Simulation summary

L12 Mn3Ge (Pm-3m)
functional: DFT-PBEsol
remark: without LO-TO splitting
ω_max(Γ): 306 cm-1